Computed values

Crystal & Case & Method & Remark & r(Si-H) at charge 0 [Å] & Si-H stretch harmonic vibrational frequency in the 0 charge state [cm^-1] & Anharmonically corrected Si-H stretching frequency, q = 0 [cm^-1] & Harmonic Si-D stretching-mode wavenumber in the 0 charge state [cm^-1] & Anharmonic Si-deuterium stretching vibrational frequency in the 0 charge state [cm^-1] \\
\hline
Si dangling bond (backed by three O) with added H near the interface of SiO2 on Si(001) (model 4) & distance from interface 1 into the amorphous SiO2: 3.3 Å & r2SCAN & one site in one model; this method missed its lab check & 1.465 & 2323 & 2262 & 1671 & 1640 \\